Calculated properties

Task: estimate the PBE0-D3(BJ)//ωB97X-D3(BJ) result for the protonolysis reaction InF3 + CH3C(O)OH → In(CH3C(O)O)F2 + HF in the gas phase.
Answer: Δ_rH(298 K) -68.8 kJ mol⁻¹

Q: What does rev-vdW-DF2 give for an ordered monolayer of the sulfonic acid C4H10O3S (R-SO3H → RSO3* + ½ H2, R = butyl) on (111) face of bare platinum (molecular coverage 3.75 nm⁻², 1 per periodic cell) (remark: not checked against measurements)?
A: The monolayer formation energy per molecule from the uncoated substrate and the vapor (negative values favorable) is -0.72 eV, the monolayer formation energy per unit area from the uncoated surface and the gas (negative if favourable) is -2.7 eV/nm² and the Φ_bare is 5.99 eV.

Q: What does HSE give for substitutional Tc on the Hf site in monoclinic HfO2 (charge -1, spin 1, about C1 symmetry, nucleus: Hf with 7 O at 2.04 to 2.24 Å, 3.33 Å from the atom with the most spin) (remark: hardly checked against measurements for such a metal; the isotropic part lacks core polarization)?
A: The isotropic hyperfine coupling constant of ¹⁷⁷Hf is 5.71 MHz and the ¹⁷⁷Hf dipolar HFC A_dip (A∥ = A_iso + 2A_dip) is 0.32 MHz.

Task: estimate the HSE06 ΔSCF result for a C atom (bonded to 4 Si at 1.86 to 1.92 Å; 2.4 Å from the defect's centre; 3.3 Å into the 4H-SiC from the interface at the C face (000-1) of 4H-SiC) at interstitial H (charge -1; 2.1 Å into the 4H-SiC from the interface at the C face (000-1) of 4H-SiC) in a stack of nitrided SiO2 on the polar faces of 4H-SiC (remark: atoms' shifts narrowly missed their lab check; one small model of the interface).
Answer: change in the same atom's C 1s binding energy on introducing the defect -0.72 eV

Task: estimate the ωB97M-V//r²SCAN+rVV10 result for the ligand transfer F* + SOCl2 → Cl* + SOFCl, which hands Cl to a top Ga atom (originally bonded to 5 F) on 5-fold site on the GaF3(01-12) surface (periodic surface cell, 2.01 nm² in area) (remark: not checked against measurements).
Answer: pre-reaction adsorption energy, negative for a bound state -1.49 eV and energy of the adsorbed products relative to the separated reactants, before desorption -0.91 eV

Q: What does RPBE give for tin diffusion along the (10-12)[1-210] symmetric tilt grain boundary in hexagonal close-packed ruthenium (remark: the same calculation in r2SCAN missed its lab check)?
A: The sum of migration energy along [1-210] and any defect formation energy is 3.38 eV, the sum of migration energy along [10-1-1] and any defect formation energy is 3.91 eV, the minimum activation energy over directions, referenced to bulk diffusion is -1.06 eV and the activation energy in the easiest direction minus the bulk value, plus the segregation energy is -1.56 eV.

Q: What does LAK on r²SCAN geometries give for an O atom (bonded to 1 In, 2 Ga and 1 Zn at 1.88 to 2.32 Å) in amorphous In-Ga-Zn oxide (In:Ga:Zn = 1:2:1) (defect-free, quenched sample 7) (remark: such values missed their lab check; a learned potential made the glass)?
A: The ¹⁷O quadrupolar coupling constant C_Q is 3.08 MHz.

Task: estimate the RPBE//rev-vdW-DF2 result for SiHCl3 adsorbate on RuSi(110) in the CsCl structure, terminated by both Ru and Si, carrying 7.2 preadsorbed Cl per nm² (slab area 0.97 × 10⁻¹⁴ cm² per cell) (remark: the same calculation in rev-vdW-DF2 missed its lab check on clean surfaces).
Answer: adsorption energy (negative values indicate binding) 0.25 eV

Task: estimate the LAK on r²SCAN geometries result for a Ga atom (bonded to 5 O; 3.28 Å from the defect) at interstitial H (charge -1; as H on metal; nearest metals Ga at 1.5 Å, Ga at 2.6 Å, Ga at 2.6 Å, In at 2.9 Å and Zn at 3.2 Å) in amorphous 1:4:1 indium-gallium-zinc oxide (remark: such values missed their lab check; a learned potential made the glass; usually not the lowest form at this charge; includes a lasting rearrangement of the glass).
Answer: ⁷¹Ga C_Q -20.4 MHz

Task: estimate the HSE result for the vacancy-fluorine pair (VO–FO) in zircon-type hafnium(IV) silicate (charge 0, spin 1/2, about Cs symmetry, nucleus: F with 2 Hf at 2.06 to 2.27 Å and 1 Si at 2.35 Å, part of the defect, 2.35 Å from the atom with the most spin) (remark: this charge is never the stable one; in a test radical the isotropic part was over 25% off the all-electron value).
Answer: Fermi contact hyperfine constant for ¹⁹F 528 MHz and anisotropic ¹⁹F hyperfine constant b (A∥ = a + 2b) 52.7 MHz

Q: What does DD-PBE0 give for interstitial H in amorphous In-Ga-Mg oxide (In:Ga:Mg = 1:1:1) (mean over sites) (remark: a learned potential made the glass; not checked against measurements; only 9 of 18 sites gave a value; a larger cell would probably lower r2SCAN's barrier at some sites)?
A: The lowest single-hop barrier from metal-bound H to hydroxyl, charge state -1 is 1.21 eV.

Q: What does rev-vdW-DF2 give for the reaction PF* → F* + P* on Al/Ru-terminated RuAl(110) (remark: this method missed its lab check)?
A: The activation barrier relative to the adsorbed reactant is 0.06 eV.